{"formula": "BaAl₂Ge₂", "sg": "I4/mmm", "case": "r2SCAN-relaxed structure", "xc": "LAK + Boltzmann transport with a constant mean free path", "remark": "the same calculation in r2SCAN missed its lab check", "ordinary low-field Hall coefficient RH for B ∥ a at 295 K (negative for electrons) [×10⁻¹⁰ m³/C]": 21.9, "low-field ordinary Hall coeff. (295 K, B ∥ c, n-type negative) [×10⁻¹⁰ m³/C]": -2.55, "low-field ordinary Hall constant at 295 K, averaged over field directions (positive if hole-like) [×10⁻¹⁰ m³/C]": 13.7}